Simulation summary

[DFT-PBEsol] WMoTe4, sheet, +1.5% biaxial strain in its plane: density of electronic states g(E) within roughly 0.2 eV on either side of the Fermi level = 0.180 states/eV per atom, E_strained − E_unstrained = 5.925 meV atom⁻¹, mean in-plane stress (σxx + σyy)/2 (negative in compression) = 1.856 N/m
[DFT-PBEsol] AlCo₂Mo (space group P4/mmm), using the TiCo₂Al cell parameters: density of electronic states g(E) within roughly 0.2 eV on either side of the Fermi level = 0.821 states/eV per atom, average band velocity magnitude at EF = 2.361 10⁵ m/s, spin polarisation near the Fermi level = 51.49 %, C11 = 430.9 GPa, C12 = 127.3 GPa, C13 = 233.8 GPa
[DFT-PBE] CoLa₂MnSi₂ (space group P4̄m2), (001) plane strained biaxially by +1%: density of electronic states g(E) within roughly 0.2 eV on either side of the Fermi level = 0.905 states/eV per atom, spin polarisation near the Fermi level = -26.72 %, largest atomic spin magnetic moment = 0.710 μ_B, E_strained − E_unstrained = 1.761 meV atom⁻¹, mean in-plane stress (negative in compression) = 1.474 GPa
[BLYP] Ba₂CuHgO₄ (space group P4/mmm), biaxially strained by +3% in the (001) plane, cell otherwise fixed: density of electronic states g(E) within roughly 0.2 eV on either side of the Fermi level = 0.107 states/eV per atom, E_strained − E_unstrained = 16.94 meV atom⁻¹, mean in-plane stress (negative in compression) = 4.297 GPa
[DFT-PBEsol] AgBSi (space group P6₃/mmc), at a pressure of 7.5 GPa: density of electronic states g(E) within roughly 0.2 eV on either side of the Fermi level = 0.146 states/eV per atom
[DFT (LDA)] LiNiGa2 (space group Fm-3m): density of electronic states g(E) within roughly 0.2 eV on either side of the Fermi level = 0.248 states/eV per atom, average band velocity magnitude at EF = 9.514 10⁵ m/s
[DFT (LDA)] MoNbP₄Ta₂ (space group P3m1): density of electronic states g(E) within roughly 0.2 eV on either side of the Fermi level = 0.315 states/eV per atom
[DFT (LDA)] C11b molybdenum digermanide, (001) plane strained biaxially by -0.5%: density of electronic states g(E) within roughly 0.2 eV on either side of the Fermi level = 0.284 states/eV per atom, average band velocity magnitude at EF = 3.987 10⁵ m/s
[DFT-PBEsol] CsCl-type MgRh (space group Pm3̄m) (remark: doubtful): density of electronic states g(E) within roughly 0.2 eV on either side of the Fermi level = 0.634 states/eV per atom
[DFT-PBEsol] MoN₂Zr (space group P6̄m2): density of electronic states g(E) within roughly 0.2 eV on either side of the Fermi level = 0.561 states/eV per atom, average band velocity magnitude at EF = 2.711 10⁵ m/s
[RPBE] Si₄Ta₃Zr (space group Pmm2), at a pressure of 1.5 GPa: density of electronic states g(E) within roughly 0.2 eV on either side of the Fermi level = 0.430 states/eV per atom
[DFT-r2SCAN] InNaO (space group P4/mmm): density of electronic states g(E) within roughly 0.2 eV on either side of the Fermi level = 0.195 states/eV per atom, average band velocity magnitude at EF = 6.177 10⁵ m/s